First-principles data

1. O vacancy in the vicinity of the a-SiO2/a-La2O3 interface, 2.4 Å from interface 1 in a-La2O3, coordinated by 3 La: HSE06 (remark: one site in one model; the glass itself may hold the carrier; a lower electronic state wasn't relaxed; not converged with the cell's size; a broken-symmetry spin state; this method missed its lab check) ε(-1/-2) − E_VBM, a-La2O3 4.66 eV, (-1/-2) charge transition level below the CBM of amorphous La2O3 0.06 eV, ε(-1/-2) − E_VBM, a-SiO2 6.75 eV, (-1/-2) charge transition level below the CBM of amorphous SiO2 0.72 eV